First-principles data

- Cs2AlGaS4 (space group C2), ε_biax = -2.4% in the (001) plane: PET-OMat-S (machine-learned potential) E(ε) − E(0) 3.079 meV/atom, average in-plane stress (tensile positive) -0.667 GPa
- GeSi2O6 (space group C222), -0.75% axial strain in the [001] direction: DFT (PBEsol) E(ε) − E(0) 0.206 meV/atom, uniaxial stress (+ tensile, − compressive) -0.578 GPa